Simulation summary

HSEsol+SOC gives ordered In0.25Ga0.75P0.75Sb0.25 (P3m1) (under biaxial strain of -1.6% in the (11-20) plane) an energy difference ΔE with respect to the unstrained lattice of 6.249 meV per atom and a mean in-plane stress (negative in compression) of -2.727 GPa.
r²SCAN gives Ga2Ru (Fddd) (under biaxial strain of +0.75% in the (001) plane) an energy difference ΔE with respect to the unstrained lattice of 1.311 meV per atom and a mean in-plane stress (negative in compression) of 2.197 GPa.